With DFT-r2SCAN, we obtain for monoclinic ordered Mg0.2Hg0.8S0.2Te0.4Se0.4 in Pm an enthalpy of mixing ΔH_mix from the R3m end members MgHg4SSe4 and MgHg4STe4 of 6.819 meV atom⁻¹.